Computed values

crystal, symmetry, system, method, remark, result
Nb3Ru2Al3, "Pmm2, no. 25", -, PBE, -, electronic DOS in a window of about ±0.2 eV centered on the Fermi energy 0.597 states/eV per atom
WRe7, Pmmm, -, LDA, -, electronic DOS in a window of about ±0.2 eV centered on the Fermi energy 0.824 states/eV per atom
TiPdSi2, Pmc21, -, PBEsol, -, electronic DOS in a window of about ±0.2 eV centered on the Fermi energy 0.434 states/eV per atom
CoAu3AgCd3, "P4mm, no. 99", -, PBE, -, electronic DOS in a window of about ±0.2 eV centered on the Fermi energy 0.557 states/eV per atom; spin polarization P close to the Fermi level -47.57 %; maximum local spin moment 1.506 Bohr magnetons
PbGe2SnTe5, "P3m1, no. 156", -, SCAN, -, electronic DOS in a window of about ±0.2 eV centered on the Fermi energy 0.464 states/eV per atom
YZnSi, P-62m, -, r2SCAN, -, electronic DOS in a window of about ±0.2 eV centered on the Fermi energy 0.574 states/eV per atom
GeBiSbSe4, "R3m, no. 160", (0001)-plane biaxial strain: +0.75%, LDA, -, electronic DOS in a window of about ±0.2 eV centered on the Fermi energy 0.356 states/eV per atom
AuBiS2, "P3m1, no. 156", -, r2SCAN, -, electronic DOS in a window of about ±0.2 eV centered on the Fermi energy 0.246 states/eV per atom; average vF 5.024 10⁵ m/s
Ba2SbNbO6, "P4/mmm, no. 123", -, PBE, doubtful, electronic DOS in a window of about ±0.2 eV centered on the Fermi energy 0.158 states/eV per atom
WZrSe2Te2, "P3m1, no. 156", -, r2SCAN, -, electronic DOS in a window of about ±0.2 eV centered on the Fermi energy 0.225 states/eV per atom
Cu6AlGe, Pmm2, -, PBE+D3, -, electronic DOS in a window of about ±0.2 eV centered on the Fermi energy 0.268 states/eV per atom
Pt2AuSn, Fm-3m, -, PBEsol, -, electronic DOS in a window of about ±0.2 eV centered on the Fermi energy 0.464 states/eV per atom; average vF 8.664 10⁵ m/s
La2RuAlO6, "P4/mmm, no. 123", at 4 GPa, PBE, -, electronic DOS in a window of about ±0.2 eV centered on the Fermi energy 0.276 states/eV per atom
GeSiBi2Cl2, "Pmm2, no. 25", -, PBE+D3(BJ), doubtful, electronic DOS in a window of about ±0.2 eV centered on the Fermi energy 0.349 states/eV per atom
PbCdSe2, "P-6m2, no. 187", -, LDA, doubtful, electronic DOS in a window of about ±0.2 eV centered on the Fermi energy 0.036 states/eV per atom
TaNb2WC4, Pmm2, "+4.5% biaxial strain in the (001) plane, other dimensions held", PBE, -, electronic DOS in a window of about ±0.2 eV centered on the Fermi energy 0.720 states/eV per atom